r2SCAN+D4 run on K2TlPO4 in Imm2, (100) surface, 14.2 Å film finished: electron affinity = 2.37 eV
r2SCAN+rVV10 run on SnPb4Se2Te3 (010) surface in Imm2, 9.5 Å thick layer finished: electron affinity = 3.72 eV